Calculated properties

NbNiB (Cmcm) was studied in DFT-r2SCAN, where its magnetization M equals 0.0 μB/atom.
ZrCo<sub>2</sub>Si<sub>2</sub> (I4/mmm) was studied in DFT-r2SCAN, where its formation energy equals -0.7 eV/atom.
Within DFT-r2SCAN, the (112) surface plane of Ta<sub>2</sub>NiSi<sub>2</sub> (C2/m) (no spin) is found to have a surface energy per unit area of 2.3 J/m².
Within DFT-r2SCAN, the (100) surface plane of SrIrP (P2<sub>1</sub>3) is found to have a surface energy per unit area of 1.3 J/m².
BeSiAsP (Cc) (carriers: electrons) was studied in HSE06 with spin-orbit coupling where it matters, at 300 K, where its HSE06 electron DOS mass equals 0.94 m_e.
Within DFT-r2SCAN, tetragonal Ca<sub>3</sub>Mn<sub>2</sub>O<sub>7</sub> is found to have a formation energy of -2.7 eV/atom.
The (01-12) surface plane of K<sub>6</sub>PdSn<sub>2</sub> (R-3m) was studied in DFT-r2SCAN, where its workfunction equals 1.9 eV.
Within DFT-HSE06, BaLaAuS<sub>3</sub> (Cmcm) is found to have a theoretical smallest direct gap of 2.74 eV.
Within DFT-r2SCAN, interstitial C in La2AgIn8 (P4/mmm) is found to have a binding energy of an extra carbon atom to the host lattice of -2.18 eV, a relaxation volume of one C interstitial of 8.8 Å3 and a Δμ<sub>tot</sub> of the cell upon incorporation of a single C atom of 0.00 Bohr magnetons.
Within r2SCAN+U, Cs<sub>2</sub>CoSiO<sub>4</sub> (Cmc2<sub>1</sub>) is found to have a magnetization M of 0.0 μB/atom.
Within DFT-r2SCAN, BaErAgS<sub>3</sub> (C2/m) is found to have a high-frequency dielectric constant ε<sub>∞</sub> (r2SCAN) of 6.01.
HgZn<sub>15</sub>Nb<sub>8</sub>N<sub>24</sub> (P1) was studied in r2SCANh, where its formation energy equals -0.6 eV/atom.